Simulation summary

r2SCAN with semicore states predicts that a Zn atom (bonded to 4 O at 1.89 to 2.11 Å) in reduced-density amorphous InGaZnO4 (ρ = 5.24 g cm⁻³) (defect-free, quenched sample 6) (remark: such values missed their lab check; a learned potential made the glass; the sign means little, as η is near 1) has a nuclear quadrupole coupling constant C_Q of ⁶⁷Zn of -28.7 MHz.
r²SCAN gives a Zn atom (bonded to 4 O; 3.09 Å from the defect) at an O vacancy (charge +2; the missing O was bonded to 1 In, 1 Ga and 1 Zn; nearest metals In at 2.2 Å, Zn at 2.3 Å, Ga at 2.8 Å, Zn at 3.1 Å and Zn at 3.4 Å) in a-InGaZnO (In:Ga:Zn = 1:1:4) (remark: such values missed their lab check; a learned potential made the glass; the sign means little, as η is near 1) a nuclear quadrupole coupling constant C_Q of ⁶⁷Zn of 19.1 MHz and a quadrupolar asymmetry parameter η_Q of 0.99.
HSE06 on r2SCAN geometries gives a Zn atom (bonded to 4 O; 3.41 Å from the defect) at an O vacancy holding one H (charge +1; as H on metal; the missing O was bonded to 2 In and 1 Zn; nearest metals Zn at 1.9 Å, In at 1.9 Å, In at 2.1 Å, Zn at 3.4 Å and Zn at 3.5 Å) in amorphous In-Zn oxide (In:Zn = 1:1) (remark: such values missed their lab check; a learned potential made the glass) a nuclear quadrupole coupling constant C_Q of ⁶⁷Zn of 20.4 MHz.
LAK on r2SCAN geometries predicts that a Zn atom (bonded to 4 O; 2.62 Å from the defect) at interstitial H (charge -1; as H on metal; nearest metals Ga at 1.5 Å, Zn at 2.6 Å, Ga at 3.0 Å, Ga at 3.0 Å and Ga at 3.1 Å) in a-InGaZnO (In:Ga:Zn = 1:3:2) (remark: such values missed their lab check; a learned potential made the glass; usually not the lowest form at this charge) has a nuclear quadrupole coupling constant C_Q of ⁶⁷Zn of 15.8 MHz.